{"compound": "YScO3(100) (Pnma)/GaN(110) (F-43m)", "method": "r2SCAN+rVV10", "interfacial work of separation [J/m²]": 2.18, "minimum atom–atom distance between film and substrate [angstrom]": 1.85, "potential step due to the interface dipole [eV]": -1.07}
{"compound": "Fm-3m TiN(100) on Pm-3m LaPd3(110), fit 4", "method": "r2SCAN+rVV10", "interfacial work of separation [J/m²]": 2.17, "minimum atom–atom distance between film and substrate [angstrom]": 2.10, "work function difference (film minus the substrate) [eV]": -1.31}
{"compound": "WSe2(0001) (P63/mmc)/CdSnP2(101) (I-42d) interface", "method": "r2SCAN+rVV10 with HSE06 band edges", "VBO (film − the substrate) [eV]": -0.307, "CBO (film − the substrate) [eV]": -0.0909}
{"compound": "Fm-3m MgO(100) on F-43m BAs(100)", "method": "r2SCAN+rVV10 with HSE06 band edges", "VBO (film − the substrate) [eV]": -3.98, "CBO (film − the substrate) [eV]": 0.963}